Within WC, CaBa₂S₃ [Immm] is found to have a volume of 29.0 Å³/atom.
Within HSE06, ordered ZnS₀.₆Te₀.₄ [C2] (+1.5% axial strain in the [010] direction) is found to have a lattice constant a of 12.67 Å, a lattice constant b of 5.796 Å, a lattice constant c of 8.977 Å, a density of 4.828 g/cm³, a mean distance to the nearest neighbour of 2.420 Å and a shortest distance from Zn to its first shell of neighbours of 2.368 Å.
Within PBEsol, strontium oxide [P6₃/mmc] is found to have a mean lattice thermal conductivity at 300 K of 8.068 W/(m K), a lattice thermal conductivity across the c axis at 300 K of 7.688 W/(m K), a lattice thermal conductivity along the c axis at 300 K of 8.828 W/(m K) and a mean lattice thermal conductivity at 300 K with a single isotope of each element of 8.091 W/(m K). Experimentally, SrO (Fm-3m) has a thermal conductivity of 10 W/(m K) (ceramic, 298 K). Experimentally, SrO (rocksalt, Fm-3m) has a thermal conductivity of 11 W/(m K) (270 K).
InCu₂Pt [I-4m2] was studied in PBEsol, where its elastic constant C13 equals 145.5 GPa, its elastic constant C33 equals 219.9 GPa, its elastic constant C44 equals 55.33 GPa, its Drude plasma energy (mean over directions) equals 6.819 eV, its Drude plasma energy (in the basal plane) equals 6.076 eV and its Drude plasma energy (along c) equals 8.103 eV.